Q: What does collision theory for hard spheres 5 Å across give for vapor-phase GeH2 insertion into a bond of AlH(CH3)2 producing Al(GeH3)(CH3)2 (remark: not checked against measurements; no saddle was found, and the real rate may be far lower; may be far slower at low pressure)?
A: The decadic logarithm of an upper limit on the reaction rate constant in cm³ per molecule per second at 100 °C in the high-pressure limit is -9.4, the decadic logarithm of an upper limit on the reaction rate constant in cm³ per molecule per second at 200 °C in the high-pressure limit is -9.4, the decadic logarithm of an upper limit on the reaction rate constant in cm³ per molecule per second at 300 °C in the high-pressure limit is -9.3 and the decadic logarithm of an upper limit on the reaction rate constant in cm³ per molecule per second at 400 °C in the high-pressure limit is -9.3.